First-principles data

crystal & symmetry & case & method & result \\
\hline
intermetallic ScZrV$_{2}$Bi$_{2}$ & I4mm & using the ScZrV$_{2}$Sb$_{2}$ cell parameters & DFT (r2SCAN) & N(E) within ~0.2 eV of E$_{F}$ 0.547 states/eV per atom \\
intermetallic Mo$_{2}$RuCu & Cmmm & - & LDA (VWN)+SOC & N(E) within ~0.2 eV of E$_{F}$ 0.703 states/eV per atom; mean magnitude of the group velocity on the Fermi surface 4.559 10⁵ m/s \\
intermetallic Ta$_{2}$Co$_{3}$Cu & R$\bar{3}$m & +4.5% shear, axes [0001] and [1$\bar{1}$00] & SG4 & N(E) within ~0.2 eV of E$_{F}$ 1.051 states/eV per atom; elastic strain energy 8.157 meV atom⁻¹; shearing stress 4.754 GPa \\
Rh3AsP & I212121 & +2.4% biaxial strain in the (100) plane & r²SCAN+rVV10+SOC & N(E) within ~0.2 eV of E$_{F}$ 0.473 states/eV per atom; elastic strain energy 16.39 meV atom⁻¹; average in-plane stress (σ$_{xx}$ + σ$_{yy}$)/2 (tensile > 0) 7.283 GPa \\
TaHfInC (tantalum hafnium indium carbide) & P$\bar{6}$m2 & using the TaNbInC cell parameters & HSE03 & N(E) within ~0.2 eV of E$_{F}$ 0.263 states/eV per atom \\
intermetallic AgGa$_{3}$ & P4/mmm & - & rSCAN & N(E) within ~0.2 eV of E$_{F}$ 0.360 states/eV per atom; mean magnitude of the group velocity on the Fermi surface 13.48 10⁵ m/s \\
intermetallic TiRhPtIn & I$\bar{4}$m2 & using the ScRhPtIn cell parameters & vdW-DF3-opt2 & N(E) within ~0.2 eV of E$_{F}$ 0.908 states/eV per atom; mean magnitude of the group velocity on the Fermi surface 1.887 10⁵ m/s \\
FrPdO$_{2}$ (francium palladium oxide) & Cmcm & - & TASK & N(E) within ~0.2 eV of E$_{F}$ 0.694 states/eV per atom \\